Compound & Space group & Case & Method & Remark & Result \\
\hline
single Rh atom on freestanding 1T-TiS$_{2}$ monolayer with two S vacancies at nearest sites on opposite faces & - & at the lowest-energy site & r2SCAN+rVV10 & - & vertical distance from the sheet midplane 0.69 Å; Bader charge of Rh -0.28 e; Hirshfeld moment on Rh 0.02 μ_B; net spin moment 3 μ_B; minimum Rh–S distance 2.30 Å; minimum Rh–Ti distance 2.38 Å \\
Mo(110)-(2×1) with 0.5 ML of O in threefold hollow sites & - & Cl atom (bonded to Ta; Cl-Ta 2.30 Å) of intact adsorbed TaCl5, adsorption density 0.89 nm⁻² & r2SCAN+rVV10 & at best metastable, as a reacted form is lower & height h above the top non-H atom of the adsorbate-free slab 4.0 Å \\
hcp Ru(0001) with one adsorbed Ru atom per cell & - & surface unit cell of area 101 Å² & PBEsol + Boltzmann transport & the same calculation in r2SCAN missed its lab check & non-specularity 1 − p of electron scattering (0 if specular) 0.509; (ρ − ρ$_{bulk}$)·d per surface of a thick film 3.66 μΩ cm nm; diffuse scattering cross section per defect 48.1 Å²; increase in ρt over the clean surface, normalized to 1 defect per nm² 3.46 μΩ cm nm \\
single gas-phase pair of neutral I and Lu atoms & - & lowest state found, impact parameter b = 0, vs. E$_{cm}$ & scalar-relativistic Hartree-Fock & not checked against measurements & apsis of the collision at 1 eV 2.151 Å; apsis of the collision at 3 eV 2.064 Å; apsis of the collision at 10 eV 1.872 Å; apsis of the collision at 30 eV 1.613 Å; apsis of the collision at 100 eV 1.277 Å; apsis of the collision at 300 eV 0.999 Å \\
Cu & Fm$\bar{3}$m, cubic & Re substituting for Cu at an extrinsic stacking fault (ESF) on (111) & PBEsol on r2SCAN geometries & not checked against measurements & E$_{seg}$ at the site nearest the fault plane, negative for binding 0.029 eV; segregation energy at the lowest-energy site near the fault (negative = bound) 0.009 eV \\
Si substituting for Mo at the (114)[1-10] symmetric tilt grain boundary in C11b MoSi2 & - & substituting for Mo 1.3 Å from the boundary plane, one antisite atom per 0.81 nm² & r2SCAN meta-GGA & not checked against measurements; the antisite atom relaxes over 1 Å off that site & ΔE$_{seg}$ from a substitutional site in bulk MoSi$_{2}$ (negative = attractive) -2.12 eV \\
excess carbon atom in a-Ru$_{50}$Ta$_{50}$ & - & in one cell, at the highest saddle of the easiest endless path, with nearby atoms Ru 2.01, Ta 2.09, Ta 2.10, Ta 2.12, Ru 2.31 Å away, without zero-point energy & RPBE on rescaled r2SCAN geometries & not checked against measurements; for H in metallic glasses such barriers are mostly above the measured ones; a learned potential made the glass & activation energy of permeation (per atom, from diamond) 0.95 eV; activation barrier for diffusion 1.88 eV \\
Hf(NMe2)4 adsorbed on β-Si3N4(0001) with 6.0 NH2 and 6.0 NH per nm² & - & coverage 0.67 per nm², intact & r2SCAN+rVV10 & - & deformation energy of the surface 0.02 eV; adsorbate preparation energy 0.06 eV; ΔE$_{int}$ of the deformed adsorbate and slab -1.00 eV; non-local van der Waals contribution to the adsorption energy -0.60 eV \\
single In atom on freestanding monolayer h-BN with one N vacancy & - & - & rev-vdW-DF2 on r2SCAN+rVV10 geometries & the same calculation in r2SCAN+rVV10 missed its lab check & binding energy at the global-minimum site with respect to the free atom, positive if bound 1.84 eV; E$_{TS}$ − E$_{free}$ atom for penetration through the sheet 3.43 eV; energy relative to an adatom on the pristine sheet at its deepest site -1.55 eV; energy relative to an adatom on the pristine sheet at the transition state for passing through 3.72 eV \\
bare anatase TiO$_{2}$(101) slab & - & ordered monolayer of the carboxylic acid C7H6O2 (R-COOH → RCOO* + H*, R = phenyl, H* on a surface anion), packing density 5.17 molecules/nm², 2 per supercell & r2SCAN+rVV10 on rev-vdW-DF2 geometries & this kind of calculation missed its lab check; such changes were mostly too negative; protons moved, so the layer isn't quite the equation's product & Φ$_{coated}$ − Φ$_{uncoated}$ (step in E$_{vac}$ at zero band bending) -2.15 eV \\
single gas-phase pair of neutral Te and Ta atoms & - & lowest-lying state found, classical elastic scattering, repulsive part of the interaction, vs. relative kinetic energy & scalar-relativistic Hartree-Fock & not checked against measurements & momentum transfer cross-section σ$_{mt}$ at a collision energy of 100 eV 5.89 Å²; momentum transfer cross-section σ$_{mt}$ at a collision energy of 300 eV 3.73 Å²; momentum transfer cross-section σ$_{mt}$ at a collision energy of 1000 eV 2.10 Å²; momentum transfer cross-section σ$_{mt}$ at a collision energy of 3000 eV 1.18 Å² \\
PtBi2 & Pbca & r2SCAN structure, axes a < b < c & PBEsol + Boltzmann transport with a constant mean free path & not checked against measurements; without dispersion, so weakly bound layers or chains may lie too far apart & three-axis average of the transverse orbital MR at a field-mean free path product of 100 T nm 5.2 %; three-axis average of the transverse orbital MR at a field-mean free path product of 1000 T nm 120 %; orbital contribution to the longitudinal magnetoresistance at Bλ = 100 T nm, averaged over x, y and z 2.4 %; orbital contribution to the longitudinal magnetoresistance at Bλ = 1000 T nm, averaged over x, y and z 30 % \\
rutile TiO$_{2}$ supercell (8 formula units) containing 1 oxygen vacancy and 2 Al substituting for Ti & - & lowest-energy configuration found, (110) film under -1% biaxial strain, space group Cm, ideal rutile axes with a ≤ b & DFT-LDA & the same calculation in PBEsol on the r2SCAN+rVV10 structure missed its lab check & electronic contribution to the permittivity along a 5.56; b-axis optical permittivity 5.56; c-axis electronic dielectric constant 6.46 \\
wurtzite GaN & P63mc & Cu on Ga's site, charge -1, spin 1/2, about Cs symmetry, nucleus: Cu with 4 N at 1.96 to 2.05 Å, part of the defect and with the most spin & PBEsol on HSE06 geometries & not checked against measurements; not a gapped ground state in this method & ⁶³Cu quadrupole coupling constant C$_{Q}$ -82.2 MHz \\
amorphous GaZnO_x (Ga/Zn = 1/5) & - & O atom (neighbours Ga at 1.84 Å (which has 3 O), Zn at 1.95 Å (4 O), Zn at 1.96 Å (4 O); 2.88 Å from the defect) at an O vacancy (charge +1; the missing O was bonded to 1 Ga and 2 Zn; nearest metals Ga at 1.8 Å, Zn at 2.0 Å, Zn at 2.7 Å, Zn at 2.8 Å and Zn at 2.8 Å) & r2SCAN meta-GGA & a learned potential made the glass; this form is never the stable one in HSE06 & s-orbital spin population in the atom's PAW sphere 0.005 electrons; p-orbital spin population in the atom's PAW sphere 0.067 electrons \\
Cu atom inserted into amorphous La$_{2}$Hf$_{2}$O$_{7}$ & - & charge state q = +1, electron chemical potential at midgap, average over the cells' most stable sites & DD-PBE0 on r2SCAN geometries & not checked against measurements; a learned potential made the glass & E$_{sol}$ vs. isolated Cu atom -2.43 eV \\
gaseous GeH2 & - & - & ωB97X-D3(BJ) & - & permanent dipole moment 0.05 D \\
asymmetric ($\bar{9}$ 3 4)/(7 $\bar{1}$ $\bar{1}$6) grain boundary with a misorientation of 59° in C11b WSi$_{2}$ & - & - & RPBE & not checked against measurements; a lower structure may exist & grain boundary formation energy 2.16 J/m² \\
gas-phase reaction Ni(iPrCp)2 → Ni(iPrCp) + iPrCp & - & - & PBE0-D3(BJ) & not checked against measurements & DH_298 (bond dissociation enthalpy) 346.1 kJ mol⁻¹; reaction entropy at a temperature of 298 K and a pressure of 1 bar 212 J/(mol K) \\
polar orthorhombic (Pca21) ZrO2 with Al on 6.25% of the cation sites, Gd on 6.25% of the cation sites and compensating vacancies on 3.12% of the O sites & - & stress-free, one quasi-random Zr28Al2Gd2O62 cell, single domain, axis 1 the long one and 3 along the polarization as counted from fluorite & HSE06 hybrid DFT & not checked against measurements; a more distorted form of the stress-free polar phase is lower & d$_{33}$ -3.5 pm/V; d$_{31}$ -6.5 pm/V; d$_{32}$ -1.8 pm/V; d$_{15}$ -7.4 pm/V; d$_{24}$ 10.2 pm/V; film piezoelectric modulus d33,f under substrate clamping, along c -5.45 pm/V \\
N_O in amorphous In-Ga-Zn-O (In:Ga:Zn = 10:1:1) & - & where the host O had one 1.87 Å bond to Ga and two bonds to In of 2.19 and 2.31 Å & HISS & a learned potential made the glass; not checked against measurements, and a related check on crystals missed; one site in one model & reaction energy for filling the oxygen vacancy with ½N$_{2}$ (charge state 0 → -1, Fermi level at the CBM, negative if favorable) -0.14 eV; reaction energy for filling the oxygen vacancy with ½N$_{2}$ (charge state +2 → -1, Fermi level at the CBM, negative if favorable) 0.27 eV \\
aminated m-HfO$_{2}$(001) with 3.8 bridging NH$_{2}$/nm² and 3.8 bridging OH/nm² & - & surface N atom (bonded to H and 2 Hf, and to Si of the adsorbate; level with the adsorbate-free surface's top heavy atom) beside the adsorbed product of the step N-H* + SiMe3(NMe2) → N-SiMe3* + HNMe2, adsorption density 0.95 nm⁻² & r2SCAN ΔSCF on r2SCAN+rVV10 geometries & its lab check passed, but had no case like this; the surface is metastable, as it has a lower form; the product may have lower forms & N 1s XPS binding energy referred to the vacuum level of the surface before adsorption and calibrated to a single measured peak 401.31 eV \\
gas-phase dissociative electron attachment e⁻ + ZnMe(NEtMe) → ZnMe + NEtMe⁻ & - & - & r2SCAN-D4//ωB97X-D3(BJ) & not checked against measurements & thermochemical onset at 0 K 2.30 eV \\
SiH$_{2}$F$_{2}$/CoSi$_{2}$(111) (Si-terminated) & - & - & r2SCAN+rVV10//rev-vdW-DF2 & the same calculation in rev-vdW-DF2 missed its lab check & adsorption energy ΔE$_{ads}$ (exothermic negative) -0.24 eV; ΔE$_{form}$ with HF, SiH$_{4}$ and H$_{2}$ gases as the energy reference -2.84 eV \\
aqueous-phase scission of the silicon–oxygen bond in Si(OH)$_{2}$F-OSiH$_{3}$ (a molecular model for SiO$_{2}$) by HCl & - & adduct-free direct pathway, 1 M etchant as a preformed complex, 3 added explicit waters & ωB97M-V/C-PCM//B3LYP-D4 & this method missed its lab check & Gibbs energy of activation at 25 °C taken as the largest increase from the reactants or any preceding minimum 83.1 kJ mol⁻¹; log10 of the Eyring rate constant per bond (s⁻¹) at 25 °C and 1 M preassociated etchant -1.8 \\
IrF$_{3}$(NH$_{2}$) → IrF$_{3}$ + NH$_{2}$ (gas phase) & - & - & ωB97M-V//ωB97X-D3(BJ) & not checked against measurements & bond dissociation energy at 0 K 3.04 eV \\
dissociative electron ionisation of an isolated SnHI$_{2}$ molecule giving neutral SnHI, I⁺ and 2 outgoing electrons & - & - & ωB97M-V//ωB97X-D3(BJ) & not checked against measurements & thermochemical onset at 0 K 11.62 eV \\
gas-phase reaction Si(CH3)2(N(CH3)2)2 + SiF(OH)(OSiH3)2 → Si(CH3)2(N(CH3)2)(OSiF(OSiH3)2) + HN(CH3)2 & - & second reactant: a molecular model of a silanol beside a fluoride; surface modeled: silica & ωB97X-D3(BJ) & - & length of the first reactant's silicon–nitrogen bond undergoing reaction 1.73 Å; first-reactant Mayer bond order for the Si–N bond that undergoes reaction 1.09; Hirshfeld partial charge on the Si atom of the first reactant 0.43 e; d(H–O) of the reacting bond in the second reactant 0.96 Å; Mayer bond order in reactant 2 of the H–O bond involved in the reaction 0.93 \\
amorphous InGaZnO_x (In/Ga/Zn molar ratio 2/1/2) & - & O atom (bonded to 2 In, 1 Ga and 1 Zn at 1.95 to 2.26 Å), defect-free, melt-quenched sample 3 & LAK on r2SCAN geometries & such values missed their lab check; a learned potential made the glass & ¹⁷O NMR quadrupolar coupling parameter C_Q 2.32 MHz \\
amorphous SiO$_{2}$ surface with an OH density of 4.1 nm⁻² & - & reaction OH* + MeSO3H → O3SMe* + H2O (MeSO3H = methanesulfonic acid), 1.45 nm² supercell, gas pressure 10 Pa & transition-state theory on r2SCAN+rVV10 & this method missed its lab check on sticking probabilities; one patch of a glass that a learned potential made; the slab has a lower form & log10 of the net rate per site in s⁻¹ at 150 °C, ignoring competing reactions 3.8; log10 of the net rate per site in s⁻¹ at 250 °C, ignoring competing reactions 2.8; log10 of the net rate per site in s⁻¹ at 350 °C, ignoring competing reactions 1.9; log10 of the net rate per site in s⁻¹ at 450 °C, ignoring competing reactions 1.2 \\
amorphous InGaZnO_x (In/Ga/Zn molar ratio 2/1/1) & - & O atom (bonded to 1 In, 1 Ga and 1 Zn; 2.89 Å from the defect) at an O vacancy (charge 0; the missing O was bonded to 1 In, 1 Ga and 1 Zn; nearest metals Ga at 1.4 Å, In at 1.8 Å, Zn at 2.0 Å, In at 3.6 Å and In at 3.8 Å) & HSE06 on r2SCAN geometries & such values missed their lab check; a learned potential made the glass & ¹⁷O NMR quadrupolar coupling parameter C_Q 5.96 MHz \\
wurtzite GaN with 4.17% Sr and 4.17% Zr on the cation sublattice & - & relaxed lattice parameters and positions (zero stress), one Ga$_{44}$Sr$_{2}$Zr$_{2}$N$_{48}$ SQS, no configurational averaging & DFT-LDA & not checked against measurements & unit-cell edge length a 3.203 Å; unit-cell dimension along the c axis 5.179 Å \\